Calculated properties

- reaction Rh(C2H4)2(Cp)* → Rh(cyclo[CCHCHCHCH])(C2H4)2* + H* on Rh(111) precovered with 3.8 NH per nm², simulation cell of 1.57 nm² in the surface plane: harmonic transition-state theory on RPBE//rev-vdW-DF2 (remark: may be too fast, as any rise to the separated fragments isn't counted; the reactant is unbound in this method, so this means little) log10 of the forward rate constant in s⁻¹ (200 °C) 8.2, log10 of the forward rate constant in s⁻¹ (300 °C) 9.0, log10 of the forward rate constant in s⁻¹ (400 °C) 9.6
- SiHCH3(ads) → SiCH3(ads) + H(ads) on hexagonal MoSi2(10-11) (Si termination): harmonic transition-state theory on rev-vdW-DF2 (remark: this method missed its lab check on barriers; no saddle was found on the path) log10 of the forward rate constant in s⁻¹ (200 °C) 13.0, log10 of the forward rate constant in s⁻¹ (300 °C) 13.1, log10 of the forward rate constant in s⁻¹ (400 °C) 13.1, log10 of the backward rate constant in s⁻¹ (300 °C, per site at unit coverages) 8.7
- BN(C(CH3)(NCH3))(CH3)_ad → Me-amd_ad + B_ad at the ruthenium (10-11) surface, Me-amd: N,N'-dimethylacetamidinate: harmonic transition-state theory on RPBE//rev-vdW-DF2 log10 of the forward rate constant in s⁻¹ (200 °C) -2.1, log10 of the forward rate constant in s⁻¹ (300 °C) 0.5, log10 of the forward rate constant in s⁻¹ (400 °C) 2.2, log10 of the backward rate constant in s⁻¹ (300 °C, per site at unit coverages) 5.5
- the reaction CH4* → CH3* + H* on Al-terminated Al3Ti(110): harmonic transition-state theory on r2SCAN+rVV10//rev-vdW-DF2 (remark: the same calculation in rev-vdW-DF2 missed its lab check on barriers) log10 of the forward rate constant in s⁻¹ (200 °C) -5.5, log10 of the forward rate constant in s⁻¹ (300 °C) -2.7, log10 of the forward rate constant in s⁻¹ (400 °C) -0.7, log10 of the backward rate constant in s⁻¹ (300 °C, per site at unit coverages) 2.9, log10 of the reaction probability per collision from the gas (300 °C) -14.2